First-principles data

## MnNiCu₂ (100) surface (space group I-4m2), slab thickness = 5.4 Å
r2SCAN meta-GGA results
surface energy per unit area: 1.94 J/m²